DFT results

| Formula | Symmetry | System | Method | Theoretical band gap [eV] |
|---|---|---|---|---|
| C2H3AgClN | P21/m | - | optB86b-vdW | 3.13 |
| Ca2Ge2TeSe3 | Pm | - | r²SCAN | 1.56 |
| Ca3Se2Te | P-3m1 | - | DD-RSH-CAM | 2.74 |
| BeCdSe$_2$ | P$\bar{4}$m2 | +1% biaxial strain in (001), no Poisson relaxation | B3PW91 | 2.77 |